BLYP run on Mg2HgGe in Fm-3m finished: lowest optical phonon at the zone centre (negative if imaginary) = 65.00 cm⁻¹
r²SCAN run on Ti3HfGe2C6 in P3m1, No. 156 finished: density = 5.644 g/cm³, mean distance to the nearest neighbour = 2.026 Å, lattice constant a = 3.343 Å, lattice constant c = 16.40 Å, mean distance from the Ge site to its 4 nearest neighbours = 2.019 Å
GGA-PBEsol run on HZO in I-4m2, No. 119, -0.75% equibiaxial strain in (001) (remark: without LO-TO splitting) finished: highest zone-center phonon = 656 cm⁻¹
r²SCAN run on InAl3Mg2O8 in Cm, No. 8, at the lattice parameters of Mg2Al3GaO8 (remark: without LO-TO splitting) finished: highest zone-center phonon = 854 cm⁻¹
HSE06+D3 run on Y2H2ClI3 in P3m1, No. 156 finished: calculated band gap = 3.97 eV
GGA-PBEsol run on InAsS in P21/m, No. 11 (remark: without LO-TO splitting) finished: highest zone-center phonon = 274 cm⁻¹
GGA-PBEsol run on CuHf2B2 in Cmmm, No. 65 finished: calculated band gap = 0.00 eV
r²SCAN run on Al5N2As3 in R3m, No. 160 finished: volume = 17.4 Å³ per atom
r²SCAN run on Ge5SSe2Te2 in Cm, No. 8 finished: lowest optical phonon at the zone centre (negative if imaginary) = 42.28 cm⁻¹
r2SCAN+D4 run on Al2In5P4As3 in R3m, No. 160, +1.6% equibiaxial strain in (0001) finished: volume = 25.6 Å³ per atom
MS2 run on AlMn2Mo in Fm-3m, No. 225 (remark: doubtful) finished: volume = 14.0 Å³ per atom
LDA run on Al2GaBP4 in R3m, No. 160 finished: calculated band gap = 0.94 eV